Within DFT (r2SCAN), a Zn atom (bonded to 4 O; 2.08 Å from the defect) at an O vacancy holding one H (charge +1; as H on metal; the missing O was bonded to 2 In and 1 Zn; nearest metals Zn at 2.1 Å, In at 2.1 Å, In at 2.1 Å, Ga at 3.0 Å and Zn at 3.5 Å) in amorphous InGaZnO4 generated with a cooling rate of 3 K/ps (remark: not checked against measurements; a learned potential made the glass; without the cell's charged background, about 0.2 eV higher per unit of positive charge; with the core hole its sign may differ) is found to have an initial-state Zn 1s binding-energy shift (relative to its element's mean in the defect-free film) of 0.51 eV and an initial-state Zn 1s binding-energy shift (relative to the same atom without the defect) of 0.60 eV.